crystal & system & theory & remark & ν̃_harm [cm^-1] \\
\hline
(101)-oriented alpha-cristobalite SiO$_{2}$ with 4.9 Q3 Si-OH surface sites per nm² & band of the torsion of SeH bonded to Hf (one mode per cell) at the reacting site after the step O-HfCl3* + H2Se → O-HfCl2(SeH)* + HCl (earlier: HfCl4 binds at O-H and loses Cl as HCl), 1.6 nm² surface cell & DFT (PBEsol) & such values missed their lab check in r2SCAN+rVV10; the product may have lower forms; less sure, as it couples to atoms that were held & 309 \\